First-principles data

1. Al2 C2 Cr1 Nb3 (P3m1, no. 156), point defect In_Al (15-fold site), 1/8 substitution: rMS-RPBEl mean density of states in a window of roughly ±0.4 eV centred on E_F 0.473 states/eV per atom
2. Ga1 Ir2 Zn2 (P4/mbm, no. 127), neutral point defect v_Zn, calculated in a cell of 30 atoms: r²SCAN average outward displacement of the defect's nearest neighbors -0.017 Å, largest host-atom relaxation distance 0.136 Å
3. Au4Cu5Zn (C2/m), (010) surface, 7.7 Å film: r²SCAN mean density of states in a window of roughly ±0.2 eV centred on E_F 0.304 states/eV per atom
4. ZrFeSb (P63mc), (10-10) surface, 11.2 Å film: r2SCAN+rVV10 surface energy per unit area 1.59 J m-2
5. ScTi3In3 (P63/m), (10-11) surface, 7.8 Å film: SG4 mean density of states in a window of roughly ±0.2 eV centred on E_F 1.177 states/eV per atom
6. Ca3 N6 W2 (I4/mmm, no. 139), (101) facet, 3.8 Å thick film: MACE-MPA-0 (machine-learned potential) surface energy per unit area 0.97 J m-2
7. Hf4ZrS8Te2, sheet: GGA-PBEsol electron work function 5.08 eV
8. Po1 Ra1 (Fm-3m, no. 225): HSE formation energy from the elements -1.71 eV atom⁻¹
9. YScCu (P4/nmm), (101) surface, 11.1 Å film: r²SCAN surface energy per unit area 1.31 J m-2
10. LaIrAl (Pnma), neutral Al vacancy, 24-atom cell: r²SCAN (remark: doubtful: the result may have an error that comes from the set-up or the analysis) average outward displacement of the defect's nearest neighbors 0.182 Å
11. Ag1 Cs1 O1 (I4/mmm, no. 139), neutral point defect O_i, supercell size: 36 atoms, reference: pure elements: HSE (remark: doubtful: it includes the strain energy of another functional's geometry) energy of formation 0.99 eV
12. Ag4 Au1 Sn1, (010) thin film, ≈9-Å-thick layer with the outermost Sn substituted by Ga, indices in the ordered crystal's lattice basis: HSE (remark: doubtful) mean density of states in a window of roughly ±0.2 eV centred on E_F 0.319 states/eV per atom
13. Cu1 Gd1 O2, (11-20) thin film, ≈7-Å-thick layer with the outermost Gd substituted by Co, indices in the ordered crystal's lattice basis: GGA-PBEsol ionisation energy 4.95 eV
14. S1 Sc3 Se2 (Immm, no. 71), (100) facet, 7.5 Å thick film: GGA-PBEsol electron work function 3.32 eV
15. Au1 In1 Pd4 (C2/m, no. 12), (100) facet, 4.2 Å thick film: r2SCAN+SOC (remark: doubtful: it includes the strain energy of another functional's geometry) surface energy per unit area 1.62 J m-2
16. HfSn2S2Se4 (P3m1), P substituting for S (next to 3 Hf), 1 in 8: rVV10 ΔE_sub 2.41 eV
17. Cu1 Ti1 Zr1, (110) thin film, thickness: approx. 9 Å: HISS calculated band gap 0.00 eV
18. Br2 H1 K1 (P63/mmc, no. 194), (11-20) facet, 10.2 Å thick film: r²SCAN EA 1.58 eV
19. Ba2HgPSb (P-1), neutral O interstitial, 30-atom cell, from the pure elements: WC (remark: doubtful: it includes the strain energy of another functional's geometry) energy of formation -2.69 eV
20. Ru5 V4 Zr1 (P4/mmm, no. 123), (110) facet, 6.3 Å thick film: optB88-vdW (remark: doubtful: it includes the strain energy of another functional's geometry) surface energy per unit area 2.55 J m-2
21. P3 Pd7 Sc1 Sr2 (I-4m2, no. 119), point defect Y_Sr, 1/4 substitution: HSE ΔE_sub -1.13 eV
22. P2 Sc1 Zr1 (R-3m, no. 166): optB88-vdW mean density of states in a window of roughly ±0.4 eV centred on E_F 0.362 states/eV per atom
23. Cu1 Nb1 O3 (P21/c, no. 14): GGA-PBEsol formation energy from the elements -1.96 eV atom⁻¹
24. Ir1 O5 Sr1 Zn1 (C2/c, no. 15), neutral point defect Ir_Zn, calculated in a cell of 32 atoms: LDA mean density of states in a window of roughly ±0.4 eV centred on E_F 0.631 states/eV per atom, spin polarization ratio near the Fermi energy -2.69 %, total spin magnetic moment of the cell 0.858 μB, highest spin moment of any atom 0.451 μB
25. S2 Se5 Sr8 Te1 (Immm, no. 71): GGA-PBEsol harmonic mean of the directional hole effective masses 0.460 m0, excess enthalpy over a mechanical mixture of Cmmm Sr4SSe3 and Cmmm Sr4STe3 4.776 meV atom⁻¹
26. As3 In1 Rh4 Sr2 (P-4m2, no. 115), neutral point defect v_Rh (site 1 of 3), supercell size: 30 atoms, reference: pure elements: r²SCAN energy of formation 1.01 eV
27. Ga2 S1 Se2 (Cc, no. 9), neutral point defect v_Se (site 1 of 2), supercell size: 30 atoms, reference: pure elements: HSE energy of formation 2.85 eV
28. Ge2 Ir1 La1 Mg1 (I-4m2, no. 119), (100) facet, 6.2 Å thick film: r2SCAN+SOC electron work function 3.61 eV
29. CaMgSc2Zn4 (R-3m), (10-10) surface, 4.1 Å film: r2SCAN+rVV10 mean density of states in a window of roughly ±0.2 eV centred on E_F 0.924 states/eV per atom
30. ε-indium sulphide, point defect Cu_In, 1/12 substitution: GGA-PBEsol total spin magnetic moment of the cell 2 μB, highest spin moment of any atom 0.502 μB
31. Hf1 S3 Se1 Ta1 (Pm, no. 6): r2SCAN+D3(BJ) formation energy from the elements -1.46 eV atom⁻¹
32. As1 Ba2 Bi1 Cd1 (Cmc21, no. 36), (100) facet, 4.7 Å thick film: PBEsol+D3(BJ) (remark: doubtful: it includes the strain energy of another functional's geometry) surface energy per unit area 0.78 J m-2